Computed values

Q: What does r²SCAN give for HgK₂Se in Fm3̄m?
A: The harmonic average of the effective mass of holes over crystal directions is 0.608 m₀.